DFT results

Crystal  Symmetry  Case  observed  Method  Remark  Result
MgGa₂SnO₆  P3̄m1, #164  neutral vacant Sn site, 40-atom supercell  -  MS2  doubtful: the moment doesn't fit the electron count, so bands are partly filled on this k-mesh  calculated maximum gap around the Fermi energy 1.067 eV; calculated occupied-unoccupied gap 0.000 eV
ZnGa2SSe3  P1  -  -  RS-DDH  -  calculated maximum gap around the Fermi energy 2.778 eV; calculated occupied-unoccupied gap 2.778 eV
ordered Mg₀.₅Hg₀.₅I  P6₃/mmc, #194  -  -  LDA  doubtful: it relaxed to a cell whose proportions differ from the given one's by over 8%  calculated maximum gap around the Fermi energy 2.189 eV; calculated occupied-unoccupied gap 2.189 eV
ordered W₀.₂₅Mo₀.₇₅S₀.₇₅Te₁.₂₅  Pm, #6  -  -  r2SCAN+rVV10+SOC  -  calculated maximum gap around the Fermi energy 0.724 eV; calculated occupied-unoccupied gap 0.724 eV
Ga₄B₃P₇  Cm, #8  -  -  DD-PBE0  -  calculated maximum gap around the Fermi energy 1.200 eV; calculated occupied-unoccupied gap 1.200 eV
carborundum (SiC)  P3m1, #156  Ni on the Si site (site 5 of 5), on 1 of 35 sublattice sites  undoped SiC (phase not stated): band gap 2.3 eV (298 K, one of two polymorphs)  HSE06  doubtful  calculated maximum gap around the Fermi energy 1.137 eV
ZnIn2MnO6  R3  Ge substituting for In (site 1 of 2), 1 in 8  -  HSE06  -  calculated maximum gap around the Fermi energy 2.527 eV; calculated occupied-unoccupied gap 0.000 eV; total spin magnetic moment of the cell 13 μB; largest local spin magnetic moment μ_spin 3.299 μB
magnesium telluride (MgTe)  R3̄m, #166  -  MgTe (phase not stated): band gap 3.6 eV  DSH  -  calculated maximum gap around the Fermi energy 3.335 eV; calculated occupied-unoccupied gap 3.335 eV
Cd6ZnSe3Te4  P1  neutral Te interstitial, 28-atom cell  -  M06-SX  -  calculated maximum gap around the Fermi energy 1.294 eV; calculated occupied-unoccupied gap 1.294 eV
ordered Hg₀.₂₅Zn₀.₇₅Te  Pm, #6  neutral vacant Zn site (site 2 of 3), 32-atom supercell  -  LDA  -  calculated maximum gap around the Fermi energy 0.662 eV; calculated occupied-unoccupied gap 0.000 eV
K2NaCoN6O12  Fm-3  neutral K vacancy, 44-atom cell  -  HSE06  -  calculated maximum gap around the Fermi energy 3.895 eV; calculated occupied-unoccupied gap 0.000 eV; total spin magnetic moment of the cell 1 μB; largest local spin magnetic moment μ_spin 0.091 μB
Cd3Hg4ZnTe8  Pm  -  -  M06-SX  -  calculated maximum gap around the Fermi energy 0.724 eV; calculated occupied-unoccupied gap 0.724 eV